Calculated properties

At the DFT-r2SCAN level, PbPd₂Mn (space group Fm3̄m) ((001) plane strained biaxially by +2.4%) shows a lowest q = 0 optical phonon frequency ν_opt (minus sign if imaginary) of 82.59 cm⁻¹. According to DFT-PBEsol, Li₆OTe₂ (space group P3̄m1) has a formation energy from the elements of -1.28 eV atom⁻¹.